titanium nitride (001) on top of titanium dioxide (100) (rutile structure) by r²SCAN+rVV10 (remark: this method failed a lab check: a work of adhesion's change between two substrates) -> work of interfacial separation per unit area 1.30 J/m^2, min(W_sep, 2γ_metal) 1.30 J/m^2, wetting angle θ 98 °
orthorhombic LiH2PO3 in Pna2_1, at 300 K by r2SCAN -> κL along a 2.6 W/mK, LTC along the b-axis 2.9 W/mK, LTC along the c-axis 4.0 W/mK
trigonal La4Ag3Au2 in P-3m1 by r2SCAN -> gold electric field gradient (Vzz) -5.59 ×10²¹ V/m², quadrupole asymmetry parameter for gold 0.00, Au quadrupolar coupling magnitude 73.9 MHz, highest nuclear quadrupole resonance frequency of gold 36.9 MHz
monoclinic In6Se7 in P2_1/m, positive charge carriers (holes) by HSE06 with spin–orbit coupling -> thermoelectric power at 300 K and a carrier density of 1e+21 cm⁻³ 18 μV/K